Computed values

Within PBE, ordered W0.5Mo0.5Al5 in P312, trigonal (+1% uniaxial strain along [1-100]) is found to have a density of states N(E) averaged over approximately EF ± 0.4 eV of 0.196 states/eV per atom, an energy relative to the unstrained structure of 0.925 meV/atom and a σ (uniaxial, tension positive) of 1.993 GPa. Within vdW-DF2, a freestanding sheet of ordered Sc2S1.5Se1.5 is found to have an electron affinity of 5.05 eV. Within PBEsol, YSc2AlN4 in C2, monoclinic (+1.5% biaxial strain in the (100) plane, other dimensions held) (remark: doubtful: the gap is so narrow that the bands may be inverted) is found to have a hole effective mass (harmonic mean over directions) of 0.329 m_e. Within GLLB-SC, Cd3MgSe3Te in P3m1, trigonal (+1.5% uniaxial strain along [11-20], other dimensions held) is found to have a me* of 0.13 m_e. InGaPSb in Pmm2 (-2.4% biaxial strain in the (100) plane) was studied in PBEsol, where its calculated bandgap equals 0.00 eV. Within PBE, CaTiO2Te in P3m1, trigonal (+6.75% shear strain between [0001] and [1-100]) is found to have an average nearest-neighbor distance of 2.211 Å, a min. O–1NN distance of 1.906 Å and a longest center-to-vertex distance in the O coordination polyhedron of 2.692 Å. NaGaSSe in R3m was studied in rev-vdW-DF2, where its cell volume per atom equals 20.4 Å3/atom. Ba3Zr2SnO9 in Cmmm, orthorhombic was studied in PBEsol (remark: doubtful), where its me* equals 0.64 m_e. Within PET-MAD-S 1.6 (machine-learned potential), C11b TaNi2 (at 10 GPa) (remark: without LO-TO splitting) is found to have a top zone-centre optical mode of 284 cm⁻¹. Hf2CrN3 in C2/c, monoclinic was studied in PBEsol, where its formation enthalpy equals -1.48 eV atom⁻¹. SrO2 (strontium dioxide) in I4/mmm, tetragonal was studied in PBE, where its calculated direct band gap equals 3.062 eV. Within PBE+D3, ordered In2S1.5Te1.5 in Cm, monoclinic is found to have a cell volume per atom of 28.2 Å3/atom.